Within PBEsol, the band of the bend of OH bonded to Hf and Si (one mode per cell) at the reacting site before the step O-HfBr3* + NH3 → O-HfBr2(NH2)* + HBr (earlier: HfBr4 binds at O-H and loses Br as HBr) on α-cristobalite SiO2(101) with a single-silanol density of 4.9 nm⁻² (simulation cell of 1.6 nm²) (remark: not checked against measurements) is found to have an out-of-plane IR intensity per cell of 79 km/mol.

The band of the symmetric N-H stretch of NH2 bonded to Hf (the lower in wavenumber of 2 such; one mode per cell) at the reacting site after the step N-H* + N-Hf(NH2)3* → (N)2Hf(NH2)2* + NH3 (earlier: HfCl4 binds at N-H and loses Cl as HCl, then NH3 replaces the grafted group's Cl with NH2, releasing HCl (three times)) on β-Si3N4(0001) with 6.0 NH2 and 6.0 NH per nm² (1.5 nm² cell) was studied in r2SCAN+rVV10 (remark: not checked against measurements; the product may have lower forms), where its out-of-plane IR intensity per cell equals 0.5 km/mol.